Computed values

crystal & symmetry & system & method & remark & hole mass (harmonic mean over directions) [m_e] \\
\hline
Zn5HgSTe5 & Cm, #8 & - & PBE & - & 0.157 \\
Al2O3 & R-3 & +2% uniaxial strain along [0001], other dimensions held & PBEsol & doubtful & 2.093 \\